Compound	Symmetry	System	Theory	Calculated min. direct gap [eV]	expt.
trigonal ordered Mg<sub>0.5</sub>Zn<sub>0.5</sub>Te	P3m1, trigonal	at the lattice parameters of CdZnTe<sub>2</sub>	DFT-r2SCAN	1.718	-
CdZnSeTe	P3m1	+1.6% uniaxial strain along [11-20]	HSE06@PBE	1.507	-
cubic La2O3	Ia-3	+2.4% biaxial strain in the (111) plane	HSE06@PBE	5.248	La2O3 (C-form, Ia-3): optical gap 5.6 eV (film, onset of strong absorption, UV absorption edge)
tetragonal perovskite PbTiO<sub>3</sub>	-	-	DFT-HSE06	3.734	-
monoclinic Na<sub>6</sub>LiAgS<sub>4</sub>	C2/m, monoclinic	biaxial ε<sub>∥</sub> = +1%, (010) plane	HSE06@PBE	3.529	-
rhombohedral ordered LiTa<sub>0.5</sub>Nb<sub>0.5</sub>O<sub>3</sub>	R3, rhombohedral	-	DFT-PBEsol	3.919	-
ZrSn<sub>3</sub>S<sub>8</sub>	-	2D form	DFT-HSE06	2.082	-
hexagonal K<sub>5</sub>LiSe<sub>3</sub>	P-62m, hexagonal	-	r2SCANh	2.345	-
rhombohedral BiScO<sub>3</sub>	R3m, rhombohedral	under 5 GPa	HSEsol	4.574	-
tetragonal ordered Sr<sub>0.5</sub>Ba<sub>0.5</sub>ZrO<sub>3</sub>	P4/mmm, tetragonal	+0.75% [100] uniaxial strain	DFT-r2SCAN	4.051	-
ScInGa2O6	R3	-3.6% uniaxial strain along [1-100]	DFT-r2SCAN	3.580	-
trigonal ZrSiC<sub>2</sub>	P3m1, trigonal	-	r2SCAN+D3(BJ)-ATM	1.221	-
orthorhombic Ba<sub>3</sub>HfTi<sub>2</sub>O<sub>9</sub>	Pmm2, orthorhombic	biaxial ε<sub>∥</sub> = +2.4%, (100) plane	DFT-r2SCAN	3.011	-
orthorhombic ordered W<sub>0.5</sub>Mo<sub>0.5</sub>O<sub>3</sub>	Amm2, orthorhombic	under 1.5 GPa	GLLB-SC	2.949	-
monoclinic SbBr<sub>3</sub>	C2/m, monoclinic	-0.8% [100] uniaxial strain	HSE06@PBE	2.856	-
Pb3Hf2SnO9	Cm	-	DFT-PBEsol	2.969	-